DFT results

At the PBE0-D3(BJ) level, the gas-phase reaction ZnCl(Me-amd) → ZnCl + Me-amd (Me-amd: N,N'-dimethylacetamidinato) shows a shortest Zn-N distance to the leaving ligand in the reactant of 1.993 Å, a longest Zn-N distance to the leaving ligand in the reactant of 1.998 Å, a total Wiberg-Mayer bond order to the leaving ligand of 0.53, a Bader charge on the leaving ligand in the reactant of -0.54 e and an electronic dissociation energy to unrelaxed fragments of 381 kJ/mol.
According to PBE0-D3(BJ), the gas-phase reaction Zn(iPr-amd)2 → Zn(iPr-amd) + iPr-amd (iPr-amd: N,N'-diisopropylacetamidinato) has a shortest Zn-N distance to the leaving ligand in the reactant of 2.020 Å, a longest Zn-N distance to the leaving ligand in the reactant of 2.026 Å, a total Wiberg-Mayer bond order to the leaving ligand of 0.50, a Bader charge on the leaving ligand in the reactant of -0.60 e and an electronic dissociation energy to unrelaxed fragments of 406 kJ/mol.